Calculated properties

TaMnFeSi (F4̄3m) was studied in DFT-r2SCAN, where its average net Bader charge per Ta atom equals 1.07 e, its average net Bader charge per Mn atom equals -0.26 e, its average net Bader charge per Fe atom equals -0.53 e and its average net Bader charge per Si atom equals -0.28 e.